Al2Te5 (Cmc2_1) by r²SCAN+rVV10 => E_exf per unit area 16.5 meV/Å², exfoliation energy 79 meV per atom, depth of the monolayer valence band maximum below the vacuum level 5.16 eV
(101) V5As3 surface (I4/mcm), outermost layer V, subsurface As by r²SCAN => local moment on the vanadium atoms nearest the surface 1.71 μB
(001) beta-SnF2 surface (P2_12_12_1), outermost layer F, subsurface Sn by r²SCAN => half the trace of the surface stress tensor (tensile positive) 0.0 N/m
(110) Pd3S surface (Cmcm), outermost layer Pd, subsurface S, Pd and 2 Pd by r²SCAN => outward displacement of the outermost Pd atoms relative to the slab centre -0.16 Å